Computed values

α-cristobalite SiO₂ (101) with a trimethylsiloxy grafting density of 2.4 nm⁻² and a surface OH density of 2.4 nm⁻², surface Si atom (bonded to O and 2 C, and to O of the adsorbate; 1.4 Å below the adsorbate-free surface's top heavy atom) beside reacted acetylacetone (enol) (turned into C6H11O2 (with CH3 from the slab, on Si)), adsorption density 0.61 nm⁻² by r2SCAN on r2SCAN+rVV10 geometries (remark: one of several forms of this termination; other products may be lower) → Bader atomic charge q(Si) in the electronic ground state 3.00 e, Bader atomic charge q(Si) in the core-hole final state, hole charge counted 2.58 e
H-covered Si(100)-p(2×1) with all dimers doubly occupied (one H per dimer Si), Si atom (in Cl2Si; bonded to 2 Cl, and to 2 Si of the surface) of reacted SiCl2 (inserted into a surface Si-Si bond), adsorption density 0.85 nm⁻² by r2SCAN on r2SCAN+rVV10 geometries (remark: other products may be lower) → Bader atomic charge q(Si) in the electronic ground state 0.97 e, Bader atomic charge q(Si) in the core-hole final state, hole charge counted 0.27 e, adsorbate Bader electron gain in the core-hole state (overstates charge transfer) 1.09
4H-SiC (P6₃mc), hydrogen–hydrogen complex (Hᵢ–Hᵢ), 4H polytype, charge 0, atom: Si with 4 C at 1.87 to 1.92 Å, 1.9 Å from the defect by DFT (r2SCAN) → ground-state q_Bader(Si) 2.71 e, Δq_Bader(Si) relative to the pristine bulk -0.02 e
clean (0001) surface of β-Si₃N₄, Si atom (in C3H8Si; bonded to 3 C, and to N of the surface) of reacted SiMe3Cl (split into C3H8Si (on N and Si), H (on N) and Cl (on Si)), adsorption density 0.67 nm⁻² by r2SCAN on r2SCAN+rVV10 geometries (remark: the surface is metastable, as it has a lower form; other products may be lower) → Bader atomic charge q(Si) in the electronic ground state 2.84 e, Bader atomic charge q(Si) in the core-hole final state, hole charge counted 2.03 e, adsorbate Bader electron gain in the core-hole state (overstates charge transfer) 0.38